Calculated properties

## tetragonal RuPt5Pd4 (No. 123), (110)-oriented surface, 7.7 Å film
r2SCAN meta-GGA results
average nearest-neighbor distance: 2.678 angstrom
slab thickness d between the centres of the outermost atoms: 5.924 angstrom
smallest interatomic separation: 2.575 angstrom

## DyAgSi (P-62m), (10-10) surface, 6.0 Å film
DFT (PBEsol) results
average nearest-neighbor distance: 2.712 angstrom
slab thickness d between the centres of the outermost atoms: 4.963 angstrom
smallest interatomic separation: 2.615 angstrom

## trigonal Y3AsS2 (No. 164), (10-10)-oriented surface, 13.6 Å film
r2SCAN meta-GGA results
average nearest-neighbor distance: 2.732 angstrom
slab thickness d between the centres of the outermost atoms: 12.41 angstrom
smallest interatomic separation: 2.608 angstrom

## hexagonal indium bismuthide (No. 187), (11-20)-oriented surface, 8.6 Å film
r2SCAN meta-GGA results
average nearest-neighbor distance: 3.201 angstrom
slab thickness d between the centres of the outermost atoms: 6.774 angstrom
smallest interatomic separation: 3.177 angstrom

## Zr2TiSi2 (P4/mbm), (100) surface, 3.4 Å film
r2SCAN meta-GGA results
average nearest-neighbor distance: 2.620 angstrom
slab thickness d between the centres of the outermost atoms: 1.999 angstrom
smallest interatomic separation: 2.423 angstrom

## monoclinic Hf2PtSe3Te3 (No. 8), two-dimensional structure, 1 layer
HSE06+D3 results
average nearest-neighbor distance: 2.632 angstrom
distance between the outermost atomic planes: 3.651 angstrom
lattice parameter a: 3.844 angstrom
cell length b: 19.37 angstrom

## rhombohedral InScO3 (No. 160), (11-20)-oriented surface, 5.1 Å film
r2SCAN meta-GGA results
average nearest-neighbor distance: 2.000 angstrom
slab thickness d between the centres of the outermost atoms: 4.512 angstrom
smallest interatomic separation: 1.897 angstrom

## monoclinic La6Co2N (No. 12), (110)-oriented surface, 11.2 Å film
r2SCAN meta-GGA results
average nearest-neighbor distance: 2.404 angstrom
slab thickness d between the centres of the outermost atoms: 9.719 angstrom
smallest interatomic separation: 2.212 angstrom

## rhombohedral LaYBi2 (No. 166), (11-20)-oriented surface, 4.5 Å film
r2SCAN meta-GGA results
average nearest-neighbor distance: 3.071 angstrom
slab thickness d between the centres of the outermost atoms: 2.606 angstrom
smallest interatomic separation: 3.038 angstrom

## LaRhGe (P63/mmc), (11-20) surface, 4.2 Å film
r2SCAN meta-GGA results
average nearest-neighbor distance: 2.564 angstrom
slab thickness d between the centres of the outermost atoms: 2.839 angstrom
smallest interatomic separation: 2.394 angstrom

## CeSiO4 (I41/amd), (110) surface, 4.9 Å film
HSE06 hybrid DFT results
average nearest-neighbor distance: 1.735 angstrom
slab thickness d between the centres of the outermost atoms: 4.298 angstrom
smallest interatomic separation: 1.635 angstrom

## hexagonal ZrAuCu (No. 187), (11-20)-oriented surface, 6.7 Å film
r2SCAN meta-GGA results
average nearest-neighbor distance: 2.673 angstrom
slab thickness d between the centres of the outermost atoms: 4.663 angstrom
smallest interatomic separation: 2.577 angstrom

## BaMnPtO6 (P312), (11-20) surface, 5.1 Å film
r2SCAN meta-GGA results
average nearest-neighbor distance: 1.873 angstrom
slab thickness d between the centres of the outermost atoms: 4.729 angstrom
smallest interatomic separation: 1.624 angstrom

## GaAlAsSb (Pmm2), (010) surface, 10.5 Å film
HSE06 hybrid DFT results
average nearest-neighbor distance: 2.524 angstrom
slab thickness d between the centres of the outermost atoms: 9.121 angstrom
smallest interatomic separation: 2.425 angstrom

## Ca3Pt4Ga2 (C2/m), (010) surface, 6.4 Å film
r2SCAN meta-GGA results
average nearest-neighbor distance: 2.647 angstrom
slab thickness d between the centres of the outermost atoms: 4.279 angstrom
smallest interatomic separation: 2.462 angstrom

## orthorhombic KLiO (No. 64), (110)-oriented surface, 12.8 Å film
HSE06 hybrid DFT results
average nearest-neighbor distance: 2.111 angstrom
slab thickness d between the centres of the outermost atoms: 11.95 angstrom
smallest interatomic separation: 1.739 angstrom

## monoclinic FePtNi (No. 5), (001)-oriented surface, 10.6 Å film
r2SCAN meta-GGA results
average nearest-neighbor distance: 2.529 angstrom
slab thickness d between the centres of the outermost atoms: 8.653 angstrom
smallest interatomic separation: 2.436 angstrom

## monoclinic La3Rh2In3 (No. 12), (010)-oriented surface, 4.8 Å film
r2SCAN meta-GGA results
average nearest-neighbor distance: 2.643 angstrom
slab thickness d between the centres of the outermost atoms: 3.030 angstrom
smallest interatomic separation: 2.399 angstrom

## fluorite-type PtSn2 (Fm-3m), (311) surface, 9.7 Å film
r2SCAN meta-GGA results
average nearest-neighbor distance: 2.708 angstrom
slab thickness d between the centres of the outermost atoms: 8.614 angstrom
smallest interatomic separation: 2.620 angstrom

## tetragonal Nb5Ru3 (No. 123), (110)-oriented surface, 6.7 Å film
r2SCAN meta-GGA results
average nearest-neighbor distance: 2.663 angstrom
slab thickness d between the centres of the outermost atoms: 4.651 angstrom
smallest interatomic separation: 2.570 angstrom

## VZnGa2, (100) surface slab, about 9 Å thick, with Nb for the outermost V
DFT (PBEsol) results
average nearest-neighbor distance: 2.584 angstrom
distance between the outermost atomic planes: 7.565 angstrom
d_NN between a substituted site and the rest of the film: 2.609 angstrom

## orthorhombic HfTi2N (No. 65), (100)-oriented surface, 11.4 Å film
r2SCAN meta-GGA results
average nearest-neighbor distance: 2.104 angstrom
slab thickness d between the centres of the outermost atoms: 9.404 angstrom
smallest interatomic separation: 2.046 angstrom

## tetragonal Mg2LaPd2 (No. 139), (100)-oriented surface, 6.2 Å film
r2SCAN meta-GGA results
average nearest-neighbor distance: 2.745 angstrom
slab thickness d between the centres of the outermost atoms: 4.372 angstrom
smallest interatomic separation: 2.610 angstrom

## rhombohedral CoNiCu6 (No. 160), (11-20)-oriented surface, 5.0 Å film
DFT (PBEsol) results
average nearest-neighbor distance: 2.405 angstrom
slab thickness d between the centres of the outermost atoms: 3.621 angstrom
smallest interatomic separation: 2.303 angstrom

## half-Heusler HfPtPb (F-43m), (110) surface, 4.5 Å film
r2SCAN meta-GGA results
average nearest-neighbor distance: 2.660 angstrom
slab thickness d between the centres of the outermost atoms: 3.030 angstrom
smallest interatomic separation: 2.531 angstrom

## tetragonal MnGaSn (No. 139), (001)-oriented surface, 18.3 Å film
DFT (PBEsol) results
average nearest-neighbor distance: 2.634 angstrom
slab thickness d between the centres of the outermost atoms: 16.62 angstrom
smallest interatomic separation: 2.522 angstrom

## tetragonal Ru4PdSi5 (No. 123), (110)-oriented surface, 4.1 Å film
r2SCAN meta-GGA results
average nearest-neighbor distance: 2.451 angstrom
slab thickness d between the centres of the outermost atoms: 2.054 angstrom
smallest interatomic separation: 2.412 angstrom

## rhombohedral Co4Cu (No. 166), (10-11)-oriented surface, 4.2 Å film
DFT (PBEsol) results
average nearest-neighbor distance: 2.319 angstrom
slab thickness d between the centres of the outermost atoms: 3.252 angstrom
smallest interatomic separation: 2.277 angstrom

## rhombohedral Ba2AuN (No. 166), (11-20)-oriented surface, 6.0 Å film
HSE06 hybrid DFT results
average nearest-neighbor distance: 2.746 angstrom
slab thickness d between the centres of the outermost atoms: 4.898 angstrom
smallest interatomic separation: 2.386 angstrom

## monoclinic nickel(II) tungstate (No. 14), (001)-oriented surface, 5.0 Å film
r2SCAN meta-GGA results
average nearest-neighbor distance: 1.831 angstrom
slab thickness d between the centres of the outermost atoms: 4.171 angstrom
smallest interatomic separation: 1.779 angstrom

## CaAg2S2 (P-3m1), (11-20) surface, 4.1 Å film
HSE06 hybrid DFT results
average nearest-neighbor distance: 2.552 angstrom
slab thickness d between the centres of the outermost atoms: 2.202 angstrom
smallest interatomic separation: 2.511 angstrom

## rhombohedral ordered GaP0.4Sb0.6 (No. 160), (11-20)-oriented surface, 6.2 Å film
r2SCAN meta-GGA results
average nearest-neighbor distance: 2.468 angstrom
slab thickness d between the centres of the outermost atoms: 4.938 angstrom
smallest interatomic separation: 2.319 angstrom